compound; symmetry; case; functional; result
CuScSe2; P3m1; temperature: 600, bands: hse06, doping: 21; Boltzmann transport with scattering in proportion to the density of states (r2SCAN's bands fitted to HSE06's, with spin-orbit coupling); "n-type Seebeck coefficient S (n = 10²¹ cm⁻³, T = 600 K, τ⁻¹ ∝ DOS) -72 uV/K; Seebeck coefficient at 600 K and a hole concentration of 10²¹ cm⁻³ with a scattering rate proportional to the density of states 34 uV/K"
Ta2VO6; P42/mnm; -; DFT-r2SCAN; "maximum atomic magnetic moment μ_max 2.06 μ_B; saturation magnetic polarisation J_s 0.00 T; energy change from FM to the most stable non-FM ordering -16 meV per magnetic atom"